Computed values

Compound & Symmetry & Method & Remark & ΔHf [eV per atom] & observed \\
\hline
Au₂BaSe₄Si & I222 & PET-OMAD-S (machine-learned potential) & - & -0.71 & - \\
GeZr₂ & P4/nmm & HSE06 hybrid DFT & doubtful: it includes the strain energy of another functional's geometry & -0.74 & - \\
AlAuTa & P4/nmm & HSE06 hybrid DFT & doubtful: it includes the strain energy of another functional's geometry & -0.28 & - \\
MnO₈Ti₃ & Cm & GGA-PBEsol & - & -2.75 & - \\
GeHf₃N₂ & P6₃/mmc & MACE-MPA-0 (machine-learned potential) & - & -1.35 & - \\
HOSeY & P2₁/m & r2SCAN meta-GGA & - & -2.20 & - \\
V3B2 & P4/mbm & DFT-LDA & doubtful: it includes the strain energy of another functional's geometry & -0.76 & formation enthalpy = -303.76 kJ/mol (298 K) \\
O₃Rb & P2₁/c & r2SCAN meta-GGA & doubtful: it includes the strain energy of another functional's geometry & -0.61 & - \\
Au₂Br₈Cl₄Cu₂KRb₃ & P-4m2 & HSE06 hybrid DFT & - & -1.07 & - \\
GeLaPPd & P4/nmm & HSE06 hybrid DFT & doubtful: it includes the strain energy of another functional's geometry & -1.12 & - \\
N₃Y₂Zr₂ & C2/m & DFT-LDA & doubtful: it includes the strain energy of another functional's geometry & -1.91 & - \\
Sc2Ir & Fd-3m & PET-MAD-S 1.6 (machine-learned potential) & - & -0.82 & - \\
monoclinic Ba₂BiO₆Sb & - & DFT-LDA & doubtful: it includes the strain energy of another functional's geometry & -2.34 & - \\
BiGa₂InSb₂Te₉ & Cm & SOGGA & doubtful: it includes the strain energy of another functional's geometry & -0.14 & - \\
CuGe₂LaNi & P4/nmm & vdW-DF2 & doubtful: it includes the strain energy of another functional's geometry & -0.45 & - \\
Bi₄InTe₇ & P-3m1 & r2SCAN-L & doubtful: it includes the strain energy of another functional's geometry & -0.27 & - \\
C₂CsN₅ & C2/c & DFT-LDA & doubtful: it includes the strain energy of another functional's geometry & -0.23 & - \\
Pt₆SiY₂ & C2/m & r2SCAN meta-GGA & - & -1.15 & - \\
AgCuIn₂Se₂Te₂ & C2 & MACE-MPA-0 (machine-learned potential) & - & -0.37 & - \\
Ag₂Al₂CdHg₃S₈ & C2 & HSE06 hybrid DFT & - & -0.56 & - \\
As₄Pt₄Zr₃ & I-42m & GGA-PBEsol & - & -0.81 & - \\
PSe₂Y₃ & P-3m1 & r2SCAN+D3(BJ) & - & -2.09 & - \\
CaGa₆Ni₂Pd₂ & Amm2 & HSE06 hybrid DFT & - & -0.58 & - \\
GeS₃Sc₄ & I4/mmm & SevenNet-0 (machine-learned potential) & - & -1.64 & - \\
Ta6Mo5Co & Immm & r2SCAN+rVV10 & - & -0.17 & - \\
VMo2 & P21/m & rMS-RPBEl & doubtful: it includes the strain energy of another functional's geometry & -0.10 & - \\
AgCo₈CuRu₆ & P1 & PET-OMat-S (machine-learned potential) & - & 0.22 & - \\
Br₂Cl₄PtTl₂ & I4/mmm & PET-MAD-S 1.6 (machine-learned potential) & - & -0.96 & - \\
Cu₂Hf₃Ru & P4/mmm & GGA-PBEsol & - & -0.32 & - \\
C₇Ta₆W & C2/m & DFT-LDA & doubtful: it includes the strain energy of another functional's geometry & -0.56 & - \\
ZrTi2Co2Si3 & Cmcm & GGA-PBEsol & - & -0.87 & - \\
Bi₃C₂NSc₉ & P-3m1 & GGA-PBEsol & - & -0.87 & - \\